LDA predicts that trigonal Hf6CNO (P312) has a calculated E_g of 0.00 eV.

HSE06 gives rhombohedral B2AsSb (R3m) (+2.4% biaxial strain in (0001), no Poisson relaxation) a calculated E_g^dir of 1.678 eV.

r²SCAN gives tetragonal BaTiN2 (P4/nmm) an E_f of -1.53 eV atom⁻¹.

PBEsol predicts that orthorhombic InAl4As4Sb (Imm2) (remark: without LO-TO splitting) has a maximum zone-center phonon frequency (no LO-TO splitting) of 363 1/cm.

PBEsol gives PbN3Cl (P21/m) (+1.6% uniaxial strain along [001]) a strain energy of 0.445 meV per atom and a σ_uniaxial (tensile > 0) of 0.502 GPa.

LDA predicts that cubic Pd2P (Fm-3m) has a wavenumber of the lowest-lying optical phonon at the Brillouin zone centre (negative if imaginary) of 166.2 1/cm.

HSE06 predicts that Cd3Hg2STe4 (Imm2) has a calculated E_g of 0.66 eV.

HISS+SOC gives monoclinic W3MoN4 (Pm) a calculated E_g of 0.00 eV.

AM05 gives monoclinic La3FeNiAu2 (Cm) (remark: not the ground state) a calculated E_g of 0.00 eV.

r²SCAN gives orthorhombic CaSn2Se3 (Immm) ([001], [010] shear strain component = +2.25%) (remark: doubtful: the cell may not be fully relaxed) an average nearest-neighbor distance of 2.981 angstrom, a shortest center-to-vertex distance in the Se coordination polyhedron of 2.977 angstrom and a maximum first-shell bond length around selenium of 3.053 angstrom.

PET-OMat-S (machine-learned potential) gives rhombohedral BaRh2Cd (R-3m) a stiffness matrix element C44 of 6.24 GPa and a Poisson's ratio (Voigt–Reuss–Hill average) of 0.346.

BEEF-vdW gives monoclinic CaFe2I6 (C2/m) a maximum local spin moment of 3.410 μB.